crystal & space group & system & theory & work function [eV] \\
\hline
Sr$_3$Ni$_3$Ga$_4$(11$\bar{2}$0) slab & R3m & 10.3 Å thick & r²SCAN+rVV10 & 3.06 \\
Ca$_6$O$_5$F(010) slab & C2/m & 15.2 Å thick & GGA-PBEsol & 2.91 \\